Q: What does DFT-PBE give for La3Sn4 (Cmcm) (-0.75% uniaxial strain along [010])?
A: The density of states within about 0.4 eV of the Fermi energy is 0.528 states/eV per atom, the elastic strain energy is 0.465 meV/atom and the tension-positive uniaxial stress is -0.601 GPa.

Task: estimate the LDA (VWN) result for FeAl2 (Pmmm).
Answer: density of states within about 0.4 eV of the Fermi energy 0.593 states/eV per atom and largest atomic spin magnetic moment 0.838 μ_B